{"formula": "AgLiO", "sg": "F-43m", "xc": "MACE-MPA-0+D3(BJ) (machine-learned potential)", "remark": "without LO-TO splitting", "top zone-centre optical mode [cm-1]": 272}
{"formula": "NiCaF₆", "sg": "R-3", "xc": "DFT (r2SCAN)", "remark": "without LO-TO splitting", "top zone-centre optical mode [cm-1]": 643}
{"formula": "ordered Cs₀.₅K₀.₅Li₂As₀.₅P₀.₅", "sg": "Pmm2", "case": "on the lattice of CsRbLi4AsP", "xc": "DFT (r2SCAN)", "remark": "without LO-TO splitting", "top zone-centre optical mode [cm-1]": 454}
{"formula": "LuCo2Ge2", "sg": "I4/mmm", "case": "+3% uniaxial strain along [001], other dimensions held", "xc": "DFT-PBEsol", "remark": "without LO-TO splitting", "top zone-centre optical mode [cm-1]": 308}